First-principles data

Task: estimate the r2SCAN ΔSCF result for Al on Zn's site next to Li on Zn's site in InGaZnO4 in P2/m (Ga and Zn ordered in rows, charge 0, atom: O with 2 Ga at 1.87 to 2.03 Å, 1 Li at 1.96 Å and 1 Zn at 1.96 Å, 2.0 Å from the defect) (remark: such values missed their lab check).
Answer: O 1s XPS chemical shift vs. the equivalent site in the defect-free crystal -0.36 eV, O 1s core-level binding energy shift relative to the average over O sites in the perfect crystal -0.28 eV, initial-state O 1s binding-energy shift with respect to the corresponding site in the pristine crystal -0.45 eV and final-state contribution to the O 1s core-level shift relative to the same site in the perfect crystal 0.09 eV